crystal; case; functional; remark; result
methylated a-SiO2 slab modeling SiOCH, bearing 2.8 Si-CH3 groups and 1.4 OH groups per nm²; reaction O-H* + HfCp2Me2 → O-Hf(C5H5)2Me* + CH4 (HfCp2Me2 = bis(cyclopentadienyl)dimethylhafnium), at a gas pressure of 10 Pa, in a 1.45 nm² simulation cell; transition-state theory on HSE06-D3(BJ)//r2SCAN+rVV10; "r2SCAN+rVV10 missed its lab check on sticking probabilities; one patch of a glass that a learned potential made; the slab may have a lower form"; "Arrhenius activation energy of the reaction from the adsorbed state (250 °C) 0.40 eV; log10 of the rate constant of the reaction from the adsorbed state in s⁻¹ (250 °C) 7.2; log10 of the reverse rate constant in s⁻¹ (250 °C) -14.1; log10 of the reaction probability per collision (250 °C) -3.4"
CH2C(CH)N* dissociation to CHC(CH)N* + H* at the (111) surface of molybdenum; -; r2SCAN+rVV10//rev-vdW-DF2; the same calculation in rev-vdW-DF2 missed its lab check; activation barrier from the adsorbed reactant 0.92 eV